{"formula": "Ni7Ir3", "sg": "C2/m", "xc": "DFT (r2SCAN)", "Ni-site μ_spin magnitude (incl. SOC) [μ_B]": 0.85, "total spin moment M_spin with spin–orbit coupling (SOC) [μB per formula unit]": 7.56}
{"formula": "AgFePt4", "sg": "#123", "xc": "DFT (r2SCAN)", "Fe-site μ_spin magnitude (incl. SOC) [μ_B]": 3.33, "total spin moment M_spin with spin–orbit coupling (SOC) [μB per formula unit]": 3.93}
{"formula": "CrCuS4Sn", "sg": "#74", "xc": "DFT (r2SCAN)", "Cr-site μ_spin magnitude (incl. SOC) [μ_B]": 2.76}
{"formula": "O6PtSr2Zn", "sg": "#12", "xc": "DFT (r2SCAN)", "Pt-site μ_spin magnitude (incl. SOC) [μ_B]": 0.46, "O-site μ_spin magnitude (incl. SOC) [μ_B]": 0.14, "total spin moment M_spin with spin–orbit coupling (SOC) [μB per formula unit]": 1.54}
{"formula": "FeSb5Zr10", "sg": "#97", "xc": "DFT (r2SCAN)", "Fe-site μ_spin magnitude (incl. SOC) [μ_B]": 2.79, "total spin moment M_spin with spin–orbit coupling (SOC) [μB per formula unit]": 0.00}
{"formula": "Br2HPu", "sg": "#194", "xc": "r2SCAN+rVV10", "Pu-site μ_spin magnitude (incl. SOC) [μ_B]": 4.13}
{"formula": "CuO6TeTi", "sg": "#15", "xc": "r2SCAN+U", "Cu-site μ_spin magnitude (incl. SOC) [μ_B]": 0.75}
{"formula": "HfNp3O12Rb2", "sg": "#166", "xc": "DFT (r2SCAN)", "Np-site μ_spin magnitude (incl. SOC) [μ_B]": 0.92}